Computed values

At the HSE06 level, a Zr self-interstitial (Zr$_{i}$) in monoclinic zirconia (charge +1, spin 1/2, about C1 symmetry, nucleus: Zr with 7 O at 2.06 to 2.33 Å and 1 Zr at 2.57 Å, 2.57 Å from the atom with the most spin) (remark: hardly checked against measurements for such a metal; much of the isotropic part may be the PAW potential's error; the isotropic part is numerically unsure by about 3 MHz; the orbital term is left out, and may be large; the isotropic part lacks core polarization) shows a smallest-magnitude principal value of the ⁹¹Zr hyperfine tensor of 3.84 MHz, an A(⁹¹Zr) principal value (middle in magnitude) of 8.46 MHz and an A(⁹¹Zr) principal value (largest in magnitude) of 13.2 MHz.

According to HSE06, a La-on-Zr substitution (La$_{Zr}$) in HZO (HfZrO$_{4}$) (space group No. 7) (polar orthorhombic phase, Hf and Zr in alternate (001) planes, charge 0, spin 1/2, about C1 symmetry, nucleus: Zr with 7 O at 2.02 to 2.28 Å, 2.12 Å from the atom with the most spin) (remark: a lower, rearranged state exists; the isotropic part is numerically unsure by about 3 MHz; the isotropic part lacks core polarization) has a smallest-magnitude principal value of the ⁹¹Zr hyperfine tensor of 14.1 MHz, an A(⁹¹Zr) principal value (middle in magnitude) of 16.0 MHz and an A(⁹¹Zr) principal value (largest in magnitude) of 17.1 MHz.